Calculated properties

Calculations on Be-doped SiGe (F-43m, 3.7×10²⁰ cm⁻³, 1.56% of Si sites substituted) (atomically ordered alloy, neutral dopants on a regular lattice, r2SCAN cell of the dopant-free crystal, SOC off) with TASK on r²SCAN geometries (remark: not checked against measurements) yield a no. of itinerant holes per dopant atom of 2.